{"formula": "Mg2Pd8Sb (112) surface", "sg": "C2/m", "xc": "the study of adsorption in HSE06 (starting from r2SCAN's structures)", "adsorption energy of H by HSE06 [eV]": -0.54, "adsorption energy of S by HSE06 [eV]": -1.153, "adsorption energy of H less that of S by HSE06 [eV]": 0.61}